First-principles data

With r2SCAN, of the electrons alone, at long wavelengths, we obtain for KNa3(SO4)2 [P-3m1] a birefringence of 0.003 and a refractive index of 1.507.
Calculations on LiAl(CN2)2 [C2/m] with r2SCAN, of the electrons alone yield a birefringence of 0.580 and a refractive index of 1.862.
Calculations on PbICl [P4/nmm] with r2SCAN, of the electrons alone yield a birefringence of 0.098 and a refractive index of 2.570.
Calculations on Pb2MoO5 [C2/m] with r2SCAN, of the electrons alone, at long wavelengths yield a birefringence of 0.129 and a refractive index of 2.128. In the lab, it shows a refractive index of 2.226 (mean index).
Calculations on CsC2O2 [C2/m] with r2SCAN, of the electrons alone, at long wavelengths yield a birefringence of 0.294 and a refractive index of 1.665.
Calculations on WMoO6 [P2_1] with r2SCAN, of the electrons alone, at long wavelengths yield a birefringence of 0.335 and a refractive index of 2.357.
With r2SCAN, of the electrons alone, we obtain for Tl2BaSnTe4 [I-42m] a birefringence of 0.347 and a refractive index of 3.300.
Calculations on rhombohedral SbI3 [R-3] with r2SCAN, of the electrons alone yield a birefringence of 0.358 and a refractive index of 2.605. Measurements on it find a size of the birefringence of 0.46 (single crystal, at 700 nm, 295 K, uniaxial negative) and a refractive index of 2.78 (at 589 nm, 298 K).
With r2SCAN, of the electrons alone, at long wavelengths, we obtain for HfNF [Pmmn] a birefringence of 0.777 and a refractive index of 2.242.
Calculations on KGe2SiP3 [Pmc2_1] with r2SCAN, of the electrons alone, at long wavelengths yield a birefringence of 0.743 and a refractive index of 2.674.
With HSE06, of the electrons alone, at long wavelengths, we obtain for LiBeAs [P4/nmm] a birefringence of 0.313 and a refractive index of 2.857.
Calculations on KBeAs [Cmcm] with HSE06, of the electrons alone, at long wavelengths yield a birefringence of 0.611 and a refractive index of 2.174.
With r2SCAN, of the electrons alone, at long wavelengths, we obtain for rhombohedral bismuth selenide a birefringence of 0.891 and a refractive index of 3.974.
With r2SCAN, of the electrons alone, at long wavelengths, we obtain for PdGeS [Pca2_1] a birefringence of 0.281 and a refractive index of 4.641.
Calculations on hexagonal antiperovskite Ba3BiN with r2SCAN, of the electrons alone yield a birefringence of 0.104 and a refractive index of 3.120.
Calculations on CsRb2K2F5 [Immm] with r2SCAN, of the electrons alone yield a birefringence of 0.003 and a refractive index of 1.444.